DFT results

(101) face of α-cristobalite (SiO2) bearing 4.9 NH2 groups per square nanometer, HfCl4 adsorbed, surface cell area 1.63 nm², p = 10 Pa by transition-state theory on rev-vdW-DF2//r2SCAN+rVV10 (remark: not checked against measurements; the slab has a lower form; the surface is metastable, as it has a lower form) -> log10 θ_eq of the intact molecule at 250 °C, neglecting reactions -0.9